Calculations on Mg3In2Se6 (R3) with r²SCAN+rVV10 yield a density ρ of 4.24 g/cm^3, an energy relative to the most stable decomposition products of 34 meV per atom and a cohesive energy per atom of 3.52 eV atom⁻¹.

With r2SCAN, we obtain for the (211) surface of Hf2Ti3Si4 (P41212) a surface energy of 2.32 J/m2.